DFT results

* Cu diffusion along the symmetric tilt grain boundary of hcp Ru with boundary plane (11-21) and tilt axis [1-100]: RPBE (remark: the same calculation in r2SCAN missed its lab check) E_seg relative to the most stable bulk Ru site (negative = bound) -0.50 eV
* ferroelectric orthorhombic hafnium(IV) oxide, C on the Hf site: G0W0 from r2SCAN + r2SCAN relaxation energies (remark: the host's gap may be too narrow; the carriers probably lie mostly on the host's atoms; not converged with the cell's size; not checked against measurements) transition level (0/-2) above E_v 4.31 eV
* clean (010) surface of orthorhombic NiSi (Pnma, b < a and b < c), reaction [C4H9S]* + HfCl4 → Cl* + [C4H9S]HfCl3 at a full inhibitor layer of butanethiol (bound by BuSH → C4H9S* + H*; 4.4 per nm²), less one molecule per cell,, 1.13 nm² supercell: optB88-vdW//r2SCAN+rVV10 (remark: not checked against measurements; from a constrained structure, not a true saddle; the reference layer relaxed to a lower form; the slab has a lower form) E_TS − E(separated reactants) -0.78 eV, activation barrier from the adsorbed state 0.57 eV
* Br atom transfer from adsorbed MoOBr to the Si-terminated (112) surface of tetragonal MoSi2, leaving MoO*: harmonic transition-state theory on optB88-vdW//rev-vdW-DF2 (remark: the same calculation in rev-vdW-DF2 missed its lab check on barriers) log10(k_f/s⁻¹) at 200 °C 6.2, log10(k_f/s⁻¹) at 300 °C 7.3, log10(k_f/s⁻¹) at 400 °C 8.1, log10(k_rev/s⁻¹) at 300 °C, per site at unit coverages 9.2